Calculated properties

Calculations on a 2D sheet of TaWS$_3$Se (+2% uniaxial strain in its plane, at right angles to a shortest lattice vector) with GGA-PBEsol yield a lattice constant a of 3.247 Å, a lattice constant b of 5.772 Å, a mean distance to the nearest neighbour of 2.442 Å, a height between the outermost atoms of 3.248 Å, a shortest distance from W to its first shell of neighbours of 2.413 Å and a longest distance from W to its first shell of neighbours of 2.559 Å.